Relaxed structures from a DFT study of interstitial Ag at the Zn core of the 30° Shockley partial in ZnS (F-43m)

They can include metastable forms and reference structures, such as a clean host or a free molecule. Learned potentials proposed many of the starting structures, and made any amorphous part.

The defect in the perfect supercell (AgS288Zn288, charge -1), relaxed in r2SCAN:
577
Lattice="19.8046 -18.672 0 19.8046 18.672 0 0 0 15.2456" pbc="T T T"
S 19.81 -16.335 0
Zn 22.012 -15.559 0
S 15.41 -13.191 0
S 22.003 -13.227 0
Zn 24.204 -12.454 0
Zn 17.615 -12.43 0
S 10.999 -10.097 0
S 17.604 -10.1 0
S 24.194 -10.122 0
Zn 26.393 -9.355 0
Zn 13.201 -9.326 0
Zn 19.805 -9.331 0
S 13.2 -6.993 -0.001
S 19.798 -6.999 0
S 26.375 -7.022 0
Zn 28.578 -6.284 0
Zn 8.802 -6.217 -0.001
Zn 15.401 -6.22 -0.001
Zn 21.997 -6.225 0
S 8.804 -3.885 0
S 15.399 -3.887 0
S 21.99 -3.892 0
S 28.471 -3.937 -0.001
Zn 30.588 -3.191 0.011
Zn 4.411 -3.11 -0.001
Zn 11.004 -3.108 0
Zn 17.599 -3.112 0
Zn 24.185 -3.112 0
S 4.408 -0.777 0
S 11.004 -0.776 0
S 17.601 -0.779 0
S 24.196 -0.779 0
S 37.422 -0.776 -0.001
S 30.746 -0.737 0.003
Zn 0.018 0.005 0
Zn 6.607 0.002 0
Zn 13.204 0 0
Zn 19.801 -0.003 0
Zn 26.393 0.004 0
Zn 33.007 0.228 0.001
S 6.604 2.334 0
S 13.204 2.333 0
S 19.805 2.33 0
S 26.403 2.336 0
S 33.006 2.474 0
Zn 8.804 3.11 0
Zn 15.405 3.107 0
Zn 22.003 3.111 0
Zn 28.598 3.124 0
Zn 35.253 3.158 -0.001
S 8.802 5.443 0
S 15.406 5.44 0
S 22.006 5.444 0
S 28.603 5.455 0
Zn 11.003 6.215 0
Zn 17.607 6.214 0
Zn 24.205 6.225 0
Zn 30.799 6.244 0
S 11.001 8.55 0
S 17.61 8.547 -0.001
S 24.208 8.558 0
Zn 13.205 9.317 0
Zn 19.809 9.33 0
Zn 26.406 9.341 0
S 13.205 11.656 0
S 19.811 11.665 -0.001
S 26.408 11.673 -0.001
Zn 15.418 12.398 -0.001
Zn 22.012 12.447 -0.001
S 22.017 14.781 -0.001
Zn 17.655 15.562 -0.001
Zn 18.719 -15.548 1.907
S 18.707 -13.217 1.906
S 25.304 -13.228 1.906
Zn 14.304 -12.43 1.91
Zn 20.908 -12.445 1.906
S 14.301 -10.099 1.907
S 20.9 -10.112 1.906
S 27.499 -10.122 1.906
Zn 9.899 -9.325 1.906
Zn 16.503 -9.328 1.907
Zn 23.1 -9.339 1.907
S 9.901 -6.993 1.905
S 16.499 -6.996 1.906
S 23.092 -7.006 1.907
S 29.694 -7.019 1.907
Zn 31.901 -6.272 1.914
Zn 12.101 -6.218 1.905
Zn 18.7 -6.223 1.906
Zn 25.29 -6.232 1.91
S 5.508 -3.888 1.905
S 12.102 -3.885 1.905
S 18.696 -3.89 1.906
S 25.268 -3.897 1.913
Zn 7.707 -3.108 1.905
Zn 14.302 -3.11 1.905
Zn 20.894 -3.113 1.907
Zn 27.452 -3.105 1.944
S 1.111 -0.777 1.907
S 7.705 -0.775 1.905
S 14.303 -0.777 1.905
S 20.899 -0.78 1.905
S 27.484 -0.776 1.913
S 34.138 -0.735 1.949
Zn 3.311 0.002 1.906
Zn 9.905 0.001 1.906
Zn 16.503 -0.002 1.905
Zn 23.097 0 1.907
Zn 29.672 0.024 1.937
Zn 36.353 0.022 1.914
S 3.304 2.335 1.906
S 9.904 2.334 1.906
S 16.505 2.331 1.905
S 23.103 2.333 1.905
S 29.697 2.354 1.913
S 36.319 2.352 1.907
Zn 5.505 3.111 1.906
Zn 12.104 3.109 1.906
Zn 18.705 3.106 1.905
Zn 25.301 3.115 1.906
Zn 31.881 3.161 1.944
S 12.104 5.442 1.906
S 18.708 5.439 1.905
S 25.305 5.448 1.905
S 31.9 5.483 1.913
Zn 7.7 6.216 1.906
Zn 14.305 6.213 1.905
Zn 20.906 6.22 1.905
Zn 27.503 6.232 1.906
S 14.307 8.548 1.907
S 20.909 8.554 1.904
S 27.506 8.564 1.905
Zn 9.896 9.317 1.907
Zn 16.511 9.313 1.909
Zn 23.108 9.335 1.905
S 16.517 11.65 1.912
S 23.111 11.669 1.904
Zn 18.716 12.44 1.907
Zn 25.309 12.45 1.905
S 18.728 14.777 1.912
Zn 20.928 15.561 1.909
S 31.879 -3.93 1.951
Zn 34.216 -3.179 2.069
S 19.811 -16.335 3.813
Zn 22.012 -15.557 3.812
S 15.402 -13.218 3.812
S 22.006 -13.225 3.812
Zn 17.604 -12.443 3.812
Zn 24.206 -12.448 3.812
S 10.997 -10.096 3.814
S 17.6 -10.11 3.812
S 24.202 -10.115 3.812
Zn 13.2 -9.326 3.813
Zn 19.801 -9.336 3.812
Zn 26.402 -9.34 3.812
S 13.2 -6.994 3.812
S 19.796 -7.003 3.812
S 26.399 -7.005 3.812
Zn 8.802 -6.217 3.811
Zn 15.4 -6.22 3.812
Zn 21.995 -6.227 3.814
Zn 28.598 -6.23 3.814
S 8.805 -3.885 3.81
S 15.399 -3.888 3.811
S 21.987 -3.893 3.815
S 28.586 -3.892 3.819
Zn 4.414 -3.109 3.811
Zn 11.004 -3.108 3.811
Zn 17.598 -3.112 3.811
Zn 24.181 -3.112 3.821
Zn 30.779 -3.106 3.846
S 4.409 -0.776 3.811
S 11.004 -0.775 3.811
S 17.601 -0.78 3.811
S 24.191 -0.779 3.815
S 30.8 -0.773 3.818
S 37.429 -0.778 3.82
Zn 0.022 0.004 3.816
Zn 6.608 0.003 3.811
Zn 13.204 0 3.811
Zn 19.8 -0.003 3.811
Zn 26.387 0.005 3.821
Zn 32.994 0.025 3.845
S 6.604 2.335 3.812
S 13.204 2.333 3.811
S 19.804 2.329 3.81
S 26.399 2.338 3.814
S 33.002 2.354 3.819
Zn 8.805 3.111 3.812
Zn 15.405 3.107 3.811
Zn 22.003 3.11 3.811
Zn 28.594 3.128 3.821
Zn 35.21 3.123 3.815
S 8.802 5.444 3.812
S 15.407 5.439 3.811
S 22.006 5.443 3.81
S 28.601 5.459 3.815
Zn 11.003 6.217 3.812
Zn 17.608 6.211 3.811
Zn 24.205 6.225 3.81
Zn 30.797 6.247 3.821
S 17.613 8.544 3.813
S 11.002 8.551 3.813
S 24.208 8.558 3.81
Zn 13.207 9.315 3.816
Zn 19.811 9.329 3.811
Zn 26.406 9.34 3.811
S 13.21 11.651 3.82
S 19.815 11.663 3.811
S 26.409 11.673 3.81
Zn 15.419 12.389 3.826
Zn 22.015 12.446 3.811
S 22.021 14.78 3.813
Zn 17.665 15.566 3.827
S 35.273 -3.936 3.903
Zn 18.707 -15.557 5.718
S 18.703 -13.225 5.717
S 25.307 -13.225 5.718
Zn 14.3 -12.441 5.719
Zn 20.904 -12.447 5.717
S 14.299 -10.108 5.718
S 20.901 -10.114 5.717
S 27.506 -10.114 5.717
Zn 9.896 -9.323 5.719
Zn 16.5 -9.333 5.718
Zn 23.101 -9.337 5.718
S 9.9 -6.992 5.717
S 16.498 -7 5.717
S 23.098 -7.004 5.717
S 29.706 -7.004 5.717
Zn 12.1 -6.218 5.717
Zn 18.698 -6.225 5.718
Zn 25.298 -6.226 5.718
Zn 31.907 -6.232 5.72
S 5.512 -3.888 5.715
S 12.101 -3.885 5.717
S 18.694 -3.892 5.718
S 25.29 -3.892 5.72
S 31.907 -3.894 5.727
Zn 7.709 -3.107 5.716
Zn 14.301 -3.11 5.717
Zn 20.891 -3.113 5.719
Zn 27.486 -3.11 5.725
S 1.115 -0.779 5.721
S 7.707 -0.774 5.716
S 14.302 -0.778 5.717
S 20.896 -0.78 5.718
S 27.496 -0.776 5.72
S 34.112 -0.777 5.726
Zn 3.313 0.003 5.718
Zn 9.906 0.002 5.717
Zn 16.502 -0.003 5.716
Zn 23.094 0.001 5.72
Zn 29.693 0.009 5.725
Zn 36.316 0.003 5.72
S 3.306 2.336 5.718
S 9.905 2.335 5.717
S 16.505 2.329 5.716
S 23.1 2.334 5.718
S 29.7 2.342 5.72
S 36.309 2.336 5.717
Zn 5.506 3.114 5.717
Zn 12.105 3.11 5.717
Zn 18.705 3.104 5.716
Zn 25.298 3.117 5.719
Zn 31.897 3.129 5.725
S 12.105 5.443 5.718
S 18.709 5.436 5.716
S 25.302 5.449 5.717
S 31.902 5.46 5.719
Zn 7.703 6.223 5.717
Zn 14.307 6.212 5.718
Zn 20.907 6.219 5.716
Zn 27.499 6.234 5.72
S 14.31 8.546 5.72
S 20.912 8.552 5.715
S 27.503 8.566 5.718
Zn 9.902 9.332 5.718
Zn 16.514 9.311 5.721
Zn 23.11 9.334 5.716
S 16.525 11.645 5.729
S 23.114 11.668 5.715
Zn 18.722 12.437 5.72
Zn 25.311 12.451 5.715
S 18.736 14.772 5.73
Zn 20.932 15.56 5.721
Zn 34.099 -3.105 5.754
S 19.807 -16.338 7.622
Zn 22.009 -15.559 7.622
S 15.401 -13.223 7.622
S 22.005 -13.225 7.622
Zn 17.603 -12.446 7.622
Zn 24.206 -12.448 7.622
S 10.997 -10.103 7.622
S 17.6 -10.113 7.622
S 24.204 -10.114 7.623
Zn 13.199 -9.33 7.622
Zn 19.801 -9.336 7.622
Zn 26.404 -9.337 7.622
S 13.199 -6.997 7.622
S 19.798 -7.003 7.622
S 26.402 -7.003 7.622
Zn 8.801 -6.215 7.622
Zn 15.399 -6.222 7.622
Zn 21.998 -6.226 7.622
Zn 28.602 -6.226 7.622
S 8.805 -3.884 7.622
S 15.397 -3.889 7.623
S 21.992 -3.892 7.623
S 28.598 -3.89 7.622
S 35.228 -3.904 7.621
Zn 4.42 -3.109 7.622
Zn 11.004 -3.108 7.622
Zn 17.596 -3.113 7.623
Zn 24.189 -3.111 7.623
Zn 30.796 -3.109 7.623
S 4.413 -0.776 7.622
S 11.004 -0.775 7.623
S 17.599 -0.78 7.623
S 24.196 -0.778 7.623
S 30.802 -0.775 7.624
S 37.417 -0.78 7.622
Zn 0.01 0.001 7.622
Zn 6.611 0.004 7.622
Zn 13.204 0 7.623
Zn 19.797 -0.003 7.623
Zn 26.394 0.005 7.623
Zn 33 0.009 7.623
S 6.606 2.337 7.622
S 13.205 2.332 7.622
S 19.803 2.329 7.623
S 26.399 2.338 7.623
S 33.004 2.341 7.622
Zn 8.806 3.114 7.622
Zn 15.406 3.104 7.622
Zn 22.001 3.111 7.623
Zn 28.597 3.121 7.623
Zn 35.208 3.117 7.623
S 8.804 5.447 7.622
S 15.408 5.436 7.622
S 22.005 5.444 7.623
S 28.601 5.454 7.623
Zn 11.005 6.221 7.622
Zn 17.61 6.207 7.622
Zn 24.203 6.226 7.623
Zn 30.799 6.238 7.622
S 17.618 8.538 7.622
S 11.005 8.556 7.622
S 24.207 8.559 7.622
Zn 13.207 9.326 7.622
Zn 19.815 9.325 7.622
Zn 26.404 9.342 7.622
S 13.208 11.663 7.622
S 19.822 11.658 7.622
S 26.408 11.675 7.622
Zn 15.411 12.431 7.622
Zn 22.019 12.444 7.622
S 22.029 14.778 7.622
Zn 17.623 15.56 7.622
Zn 18.707 -15.558 9.527
S 18.703 -13.225 9.528
S 25.307 -13.225 9.528
Zn 14.3 -12.441 9.526
Zn 20.904 -12.447 9.528
S 14.299 -10.108 9.527
S 20.901 -10.114 9.528
S 27.506 -10.114 9.528
Zn 9.896 -9.323 9.526
Zn 16.5 -9.333 9.527
Zn 23.101 -9.337 9.527
S 9.9 -6.992 9.527
S 16.498 -7 9.527
S 23.098 -7.004 9.527
S 29.706 -7.004 9.528
Zn 12.1 -6.218 9.527
Zn 18.698 -6.225 9.527
Zn 25.298 -6.226 9.526
Zn 31.907 -6.232 9.525
S 5.512 -3.888 9.529
S 12.101 -3.885 9.528
S 18.694 -3.892 9.527
S 25.29 -3.892 9.526
S 31.907 -3.894 9.52
Zn 7.709 -3.107 9.528
Zn 14.3 -3.11 9.528
Zn 20.891 -3.113 9.526
Zn 27.486 -3.11 9.52
Zn 34.098 -3.106 9.489
S 1.115 -0.779 9.524
S 7.707 -0.774 9.529
S 14.302 -0.778 9.528
S 20.896 -0.78 9.528
S 27.497 -0.776 9.527
S 34.112 -0.777 9.519
Zn 3.313 0.003 9.526
Zn 9.906 0.002 9.528
Zn 16.502 -0.003 9.529
Zn 23.094 0.001 9.526
Zn 29.694 0.008 9.523
Zn 36.316 0.003 9.525
S 3.306 2.336 9.527
S 9.905 2.335 9.528
S 16.504 2.329 9.529
S 23.1 2.334 9.528
S 29.701 2.341 9.527
S 36.309 2.336 9.528
Zn 5.506 3.114 9.528
Zn 12.105 3.109 9.528
Zn 18.705 3.104 9.529
Zn 25.298 3.117 9.527
Zn 31.897 3.129 9.52
S 12.105 5.442 9.527
S 18.709 5.436 9.529
S 25.302 5.449 9.528
S 31.901 5.46 9.526
Zn 7.703 6.223 9.528
Zn 14.307 6.212 9.527
Zn 20.907 6.219 9.529
Zn 27.499 6.234 9.526
S 14.31 8.545 9.524
S 20.912 8.552 9.529
S 27.503 8.566 9.527
Zn 9.902 9.332 9.527
Zn 16.514 9.31 9.523
Zn 23.11 9.334 9.529
S 16.525 11.644 9.514
S 23.114 11.668 9.529
Zn 18.722 12.436 9.524
Zn 25.311 12.451 9.529
S 18.737 14.772 9.514
Zn 20.933 15.56 9.522
S 35.276 -3.938 11.337
S 19.811 -16.335 11.432
Zn 22.012 -15.557 11.432
S 15.402 -13.218 11.433
S 22.006 -13.224 11.433
Zn 17.604 -12.443 11.433
Zn 24.206 -12.448 11.433
S 10.997 -10.096 11.431
S 17.6 -10.11 11.433
S 24.202 -10.115 11.433
Zn 13.2 -9.326 11.431
Zn 19.801 -9.336 11.433
Zn 26.402 -9.34 11.433
S 13.2 -6.994 11.433
S 19.796 -7.003 11.433
S 26.398 -7.005 11.432
Zn 8.802 -6.217 11.434
Zn 15.4 -6.22 11.433
Zn 21.995 -6.227 11.431
Zn 28.598 -6.23 11.43
S 8.805 -3.885 11.434
S 15.399 -3.888 11.434
S 21.987 -3.893 11.431
S 28.586 -3.893 11.426
Zn 4.414 -3.109 11.433
Zn 11.004 -3.108 11.434
Zn 17.598 -3.112 11.434
Zn 24.181 -3.112 11.424
Zn 30.781 -3.108 11.403
S 4.409 -0.776 11.433
S 11.004 -0.776 11.434
S 17.601 -0.78 11.434
S 24.191 -0.779 11.431
S 30.8 -0.774 11.43
S 37.429 -0.778 11.425
Zn 0.021 0.004 11.429
Zn 6.608 0.003 11.434
Zn 13.204 0 11.434
Zn 19.8 -0.003 11.434
Zn 26.386 0.006 11.425
Zn 32.994 0.024 11.401
S 6.604 2.335 11.433
S 13.204 2.333 11.434
S 19.804 2.329 11.435
S 26.399 2.338 11.432
S 33.002 2.354 11.426
Zn 8.805 3.111 11.433
Zn 15.405 3.106 11.434
Zn 22.003 3.11 11.435
Zn 28.594 3.128 11.425
Zn 35.21 3.122 11.43
S 8.802 5.444 11.433
S 15.406 5.439 11.434
S 22.006 5.443 11.435
S 28.601 5.459 11.431
Zn 11.003 6.217 11.433
Zn 17.608 6.211 11.434
Zn 24.204 6.225 11.435
Zn 30.797 6.246 11.424
S 17.613 8.544 11.432
S 11.003 8.551 11.432
S 24.208 8.558 11.435
Zn 13.207 9.315 11.429
Zn 19.811 9.328 11.434
Zn 26.406 9.341 11.434
S 13.21 11.651 11.425
S 19.815 11.663 11.433
S 26.409 11.673 11.435
Zn 15.419 12.387 11.417
Zn 22.015 12.446 11.433
S 22.021 14.78 11.431
Zn 17.666 15.566 11.417
Zn 34.216 -3.189 13.17
Zn 18.719 -15.548 13.338
S 18.707 -13.217 13.339
S 25.304 -13.228 13.339
Zn 14.304 -12.43 13.335
Zn 20.908 -12.445 13.339
S 14.301 -10.099 13.338
S 20.9 -10.112 13.339
S 27.499 -10.122 13.339
Zn 9.899 -9.325 13.339
Zn 16.503 -9.328 13.338
Zn 23.1 -9.339 13.338
S 9.901 -6.993 13.339
S 16.499 -6.996 13.339
S 23.092 -7.006 13.338
S 29.694 -7.019 13.338
Zn 31.902 -6.271 13.331
Zn 12.101 -6.218 13.339
Zn 18.699 -6.223 13.339
Zn 25.29 -6.232 13.334
S 5.508 -3.888 13.34
S 12.102 -3.885 13.34
S 18.696 -3.89 13.339
S 25.269 -3.897 13.332
S 31.878 -3.932 13.298
Zn 7.707 -3.108 13.34
Zn 14.301 -3.11 13.34
Zn 20.894 -3.113 13.339
Zn 27.452 -3.104 13.3
S 1.111 -0.777 13.338
S 7.705 -0.775 13.34
S 14.303 -0.777 13.34
S 20.899 -0.78 13.34
S 27.484 -0.776 13.333
S 34.137 -0.738 13.295
Zn 3.311 0.002 13.339
Zn 9.905 0.001 13.34
Zn 16.502 -0.002 13.34
Zn 23.097 0 13.339
Zn 29.673 0.023 13.312
Zn 36.35 0.021 13.331
S 3.304 2.335 13.339
S 9.904 2.334 13.339
S 16.505 2.33 13.34
S 23.103 2.333 13.34
S 29.697 2.354 13.333
S 36.319 2.352 13.338
Zn 5.505 3.111 13.339
Zn 12.104 3.109 13.339
Zn 18.705 3.106 13.34
Zn 25.301 3.115 13.34
Zn 31.882 3.16 13.301
S 12.104 5.442 13.339
S 18.708 5.439 13.34
S 25.305 5.448 13.34
S 31.9 5.483 13.332
Zn 7.7 6.216 13.339
Zn 14.305 6.213 13.34
Zn 20.906 6.22 13.34
Zn 27.503 6.232 13.339
S 14.307 8.548 13.339
S 20.909 8.554 13.34
S 27.506 8.564 13.34
Zn 9.896 9.317 13.338
Zn 16.511 9.313 13.336
Zn 23.108 9.335 13.34
S 16.517 11.65 13.332
S 23.111 11.669 13.34
Zn 18.716 12.44 13.337
Zn 25.309 12.451 13.34
S 18.728 14.777 13.332
Zn 20.928 15.561 13.336
S 35.268 -3.931 15.244
Ag 32.988 -2.325 15.238
